Simulation summary

barium strontium bismuth fluoride Ba6SrBi3F8 (Pbam)
functional: r²SCAN+rVV10
magnetization M: 0.00 μB/atom

calcium vanadium tungsten oxide Ca2VWO6 (P21/c)
functional: r²SCAN+U
magnetization M: 0.00 μB/atom

niobium lead telluride Nb2Pb2Te (P4/nmm)
functional: r²SCAN+rVV10
magnetization M: 0.00 μB/atom

Mg3Hg intermetallic (Pm-3m)
functional: DFT-r2SCAN
magnetization M: 0.00 μB/atom